Simulation summary

[r²SCAN] HfAl3 on β-Ga2O3(-201): interfacial energy γ = -2.96 J m⁻²
[r²SCAN] Zr₂Si/Si(111), with Zn segregated at the interface: interfacial energy γ = 0.78 J m⁻²
[r²SCAN] Rh₂Sn/Si(001): interfacial energy γ = -0.73 J m⁻²
[r²SCAN] Pt₇Cu/AlP(001): interfacial energy γ = -0.82 J m⁻²
[r²SCAN] Zr/AlP(001): interfacial energy γ = -0.95 J m⁻²
[r²SCAN] MgPd on AlN(10-10): interfacial energy γ = 2.05 J m⁻²
[r²SCAN] Nb₅Te₄/3C-SiC(110): interfacial energy γ = 1.97 J m⁻²
[r²SCAN] AuSn/ZnO(101̄0): interfacial energy γ = -0.01 J m⁻²